crystal; space group; system; functional; remark; result
In2AlN3; P3m1, #156; with the lattice vectors of Ga2AlN3; PBEsol; -; "mean nearest-neighbor separation 1.881 Å; average In-site bond length (4 nearest neighbors) 1.986 Å"
TiTaAg2; P-6m2, #187; with the lattice vectors of TiTaCu2; r²SCAN; -; "mean nearest-neighbor separation 2.731 Å; average Ag-site bond length (12 nearest neighbors) 2.755 Å"
NbTaC2; P4/nmm, #129; with the lattice vectors of HfTaC2; PBEsol; -; "mean nearest-neighbor separation 2.245 Å; average Nb-site bond length (6 nearest neighbors) 2.263 Å"
lime (calcium oxide); -; ε = +3% along [001], all other strain components zero; PBEsol; -; "mean nearest-neighbor separation 2.384 Å; shortest Ca–neighbor distance in the first coordination shell 2.384 Å; maximum distance from Ca to its first-shell neighbors 2.456 Å"
rock-salt TaC; Fm-3m; +1% biaxial strain in the (001) plane, other dimensions held; PBEsol; -; "mean nearest-neighbor separation 2.220 Å; shortest Ta–neighbor distance in the first coordination shell 2.220 Å; maximum distance from Ta to its first-shell neighbors 2.242 Å"
L12 TiPd3; Pm-3m; on the lattice of TiZn3; PBEsol; -; "mean nearest-neighbor separation 2.727 Å; average Pd-site bond length (12 nearest neighbors) 2.727 Å"
Mg2Ni3B; R-3m, #166; with the lattice vectors of Mg2Ni3P; PBEsol; -; "mean nearest-neighbor separation 2.404 Å; average B-site bond length (6 nearest neighbors) 2.287 Å"
ScPt; Pm-3m, #221; with the lattice vectors of ScCu; PBEsol; -; "mean nearest-neighbor separation 2.779 Å; average Pt-site bond length (8 nearest neighbors) 2.779 Å"
copper aluminum oxide; P63/mmc, #194; with the lattice vectors of CuGaO2; PBEsol; -; "mean nearest-neighbor separation 1.913 Å; average Al-site bond length (6 nearest neighbors) 1.968 Å"
AgCo2Ge; Fm-3m, #225; with the lattice vectors of LiCo2Ge; r²SCAN; -; "mean nearest-neighbor separation 2.400 Å; average Ag-site bond length (8 nearest neighbors) 2.400 Å"
ScAlN2; P3m1, #156; (0001)-plane biaxial strain: +2.4%, cell clamped out of plane; PBEsol; -; "mean nearest-neighbor separation 1.968 Å; shortest Al–neighbor distance in the first coordination shell 1.900 Å; maximum distance from Al to its first-shell neighbors 2.022 Å"
zinc-blende ZnS; F-43m; +1.6% biaxial strain in the (001) plane, other dimensions held; PBEsol; -; "mean nearest-neighbor separation 2.342 Å; shortest S–neighbor distance in the first coordination shell 2.342 Å; maximum distance from S to its first-shell neighbors 2.342 Å"
In2GaN3; I4/mmm; on the lattice of Sc2GaN3; PBEsol; -; "mean nearest-neighbor separation 2.122 Å; average In-site bond length (6 nearest neighbors) 2.218 Å"
HgZnTe2; R3m, #160; with the lattice vectors of CdZnTe2; PBEsol; -; "mean nearest-neighbor separation 2.676 Å; average Hg-site bond length (4 nearest neighbors) 2.784 Å"
InAl2As3; I-4m2, #119; with the lattice vectors of GaAl2As3; PBEsol; -; "mean nearest-neighbor separation 2.439 Å; average In-site bond length (4 nearest neighbors) 2.553 Å"
CuAu-ordered GaAlN2; -; (001)-plane biaxial strain: +1%, cell clamped out of plane; PBEsol; -; "mean nearest-neighbor separation 1.922 Å; shortest Ga–neighbor distance in the first coordination shell 1.962 Å; maximum distance from Ga to its first-shell neighbors 1.962 Å"
TaMo; Pm-3m; on the lattice of WMo; PBEsol; -; "mean nearest-neighbor separation 2.722 Å; average Ta-site bond length (8 nearest neighbors) 2.722 Å"
GaAlP2; P3m1, #156; (0001)-plane biaxial strain: +2%, cell clamped out of plane; PBEsol; -; "mean nearest-neighbor separation 2.389 Å; shortest Al–neighbor distance in the first coordination shell 2.393 Å; maximum distance from Al to its first-shell neighbors 2.393 Å"
Ga3AlP4; P-4m2; on the lattice of Ga3AlAs4; PBEsol; -; "mean nearest-neighbor separation 2.453 Å; average P-site bond length (4 nearest neighbors) 2.454 Å"
InAl2AsSb2; I-4m2, #119; with the lattice vectors of GaAl2AsSb2; PBEsol; -; "mean nearest-neighbor separation 2.557 Å; average In-site bond length (4 nearest neighbors) 2.719 Å"
LiGaSi; F-43m; on the lattice of LiAlSi; r²SCAN; -; "mean nearest-neighbor separation 2.559 Å; average Ga-site bond length (4 nearest neighbors) 2.559 Å"
anatase TiO2; I41/amd; +4.5% biaxial strain in the (110) plane, other dimensions held; PBEsol; -; "mean nearest-neighbor separation 1.987 Å; shortest O–neighbor distance in the first coordination shell 1.987 Å; maximum distance from O to its first-shell neighbors 2.022 Å"
silicon carbide; Cmmm, #65; [010], [100] shear strain component = +2.25%; r2SCAN+D3(BJ); -; "mean nearest-neighbor separation 1.620 Å; shortest C–neighbor distance in the first coordination shell 1.370 Å; maximum distance from C to its first-shell neighbors 1.370 Å"
B3N2P; I-4m2; on the lattice of B3N2As; PBEsol; -; "mean nearest-neighbor separation 1.706 Å; average P-site bond length (4 nearest neighbors) 1.899 Å"
SrGaSiH; P3m1; +3.6% biaxial strain in the (0001) plane; PBEsol; doubtful; "mean nearest-neighbor separation 2.132 Å; shortest H–neighbor distance in the first coordination shell 1.747 Å; maximum distance from H to its first-shell neighbors 1.747 Å"
RhCuAl; F-43m; on the lattice of AgCuAl; PBEsol; -; "mean nearest-neighbor separation 2.525 Å; average Rh-site bond length (4 nearest neighbors) 2.525 Å"
lanthanum dialuminide; Fd-3m, #227; with the lattice vectors of CaAl2; PBEsol; -; "mean nearest-neighbor separation 2.972 Å; average La-site bond length (16 nearest neighbors) 3.332 Å"
LaAl; Cmcm; on the lattice of LaGa; PBEsol; -; "mean nearest-neighbor separation 2.882 Å; average Al-site bond length (2 nearest neighbors) 2.564 Å"
hcp Li; P63/mmc; +3% uniaxial strain along [0001], other dimensions held; PBEsol; doubtful: the k-mesh, or the interpolation on it, may be too coarse; "mean nearest-neighbor separation 3.033 Å; shortest Li–neighbor distance in the first coordination shell 3.033 Å; maximum distance from Li to its first-shell neighbors 3.147 Å"
Pb2SnS3; I4/mmm, #139; with the lattice vectors of Pb2SnSe3; r²SCAN; -; "mean nearest-neighbor separation 2.999 Å; average S-site bond length (6 nearest neighbors) 3.065 Å"
palladium; Fm-3m, #225; [110], [001] shear strain component = +2.25%; PBEsol; -; "mean nearest-neighbor separation 2.719 Å; shortest Pd–neighbor distance in the first coordination shell 2.719 Å; maximum distance from Pd to its first-shell neighbors 2.763 Å"
KYS2; R-3m, #166; with the lattice vectors of KBiS2; PBEsol; -; "mean nearest-neighbor separation 2.889 Å; average Y-site bond length (6 nearest neighbors) 2.773 Å"